crystal & space group & system & functional & remark & result \\
\hline
monoclinic HfO$_2$ & - & complex formed by silicon at the hafnium position and silicon at the hafnium position, most stable configuration of each charge state & DD-r²SCAN & the supercell may bias an open shell's anisotropy; not checked against measurements & dE_f/dε_∥ ((001) biaxial strain, tension positive, charge state +1, E$_F$ = E$_{VBM}$) 146 meV/%; ∂E$_{form}$/∂ε for [100] uniaxial loading with free lateral relaxation, tensile strain positive, charge +1, Fermi energy at the VBM 0 meV/% \\
monoclinic ZrO$_2$ & #14 & complex formed by an oxygen-site vacancy and tantalum at the zirconium position, most stable configuration of each charge state & r2SCAN & the supercell may bias an open shell's anisotropy; not checked against measurements & rate of change of formation energy with (001) in-plane biaxial tensile strain at charge 0 49 meV/%; slope of defect formation energy vs. axial tensile strain, uniaxial stress in the [100] direction, q = 0 20 meV/% \\
rutile GeO$_2$ & #136 & technetium at the germanium position, most stable configuration of each charge state & HSE06 & the supercell may bias an open shell's anisotropy; not checked against measurements & dE_f/dε_∥ ((001) biaxial strain, tension positive, charge state +1, E$_F$ = E$_{VBM}$) -55 meV/%; ∂E$_{form}$/∂ε for [100] uniaxial loading with free lateral relaxation, tensile strain positive, charge +1, Fermi energy at the VBM -15 meV/% \\
corundum (Al$_2$O$_3$) & - & complex formed by fluorine at the oxygen position and carbon at the oxygen position, most stable configuration of each charge state & r2SCAN & the pair may not be bound; the supercell may bias an open shell's anisotropy; not checked against measurements & dE_f/dε_∥ ((001) biaxial strain, tension positive, charge state +2, E$_F$ = E$_{VBM}$) -78 meV/%; lowest slope of formation energy vs. tensile strain among defect orientations, uniaxial stress along [100], charge +2, Fermi level at the valence band maximum -41 meV/%; formation energy change per unit tensile strain under [100] uniaxial stress, highest value over orientations, q = +2, E$_F$ at the valence band maximum -4 meV/% \\